Computed values

Q: What does hybrid DFT (HSE06) give for Rb₃NdTm₂Se₆ (C2/m) (remark: 4f levels left out)?
A: The calculated band gap is 2.71 eV.

Task: estimate the r2SCAN+U result for Ce(HCO2)3 (R3m).
Answer: bulk over shear modulus 2.65, longitudinal sound speed 5.91 km/s, transverse sound speed 2.96 km/s, mean sound speed 3.32 km/s, Debye temperature 453 K and minimum lattice thermal conductivity 1.4 W/(m K)

Q: What does DFT (r2SCAN) give for YCd₂ (P6/mmm)?
A: The colour CIELAB (L*) is 73, the colour CIELAB (a*) is 9, the colour CIELAB (b*) is 6 and the colour CIELAB (C*) is 11.

Q: What does DFT (r2SCAN) give for La₂Rh₄GaP₃ (P4̄m2)?
A: The states at the Fermi level is 0.68 per eV per atom.

Q: What does DFT (r2SCAN) give for InTa4Se8 (F-43m)?
A: The magnetisation is 0.024 T and the spin polarisation at Fermi level is 30 %.

Q: What does DFT (r2SCAN) give for Y₃Al₃Ge₂ (Cmcm)?
A: The states at the Fermi level per eV per atom of its element (Y 4d) is 0.66, the states at the Fermi level per eV per atom of its element (Al 3p) is 0.22, the states at the Fermi level per eV per atom of its element (Ge 4s) is 0.024 and the states at the Fermi level per eV per atom of its element (Ge 4p) is 0.12.

Q: What does DFT (r2SCAN) give for Mg₄NbPt₅ (P4/mmm)?
A: The states at the Fermi level is 0.34 per eV per atom.

Task: estimate the DFT (r2SCAN) result for LuAg6O8Cl (Fm-3m).
Answer: reflectance (450 nm) 28 %, reflectance (550 nm) 30 %, reflectance (633 nm) 29 % and reflectance (650 nm) 29 %